Computed values

## monoclinic HfO2, W(Hf)-Y(Hf) pair
hybrid DFT (HSE06) results
binding energy for Fermi energy at mid-gap (positive = bound): 0.55 eV
binding energy for neutral defects (positive = bound): 3.34 eV